Computed values

RuCuP (space group Pmn21) | r2SCAN meta-GGA | elastic shear modulus: 63.8 GPa | elastic modulus (E): 170 GPa | ν: 0.33 | ρ: 7.75 g cm⁻³ | bulk modulus (K): 161 GPa | universal anisotropy index A^U: 0.61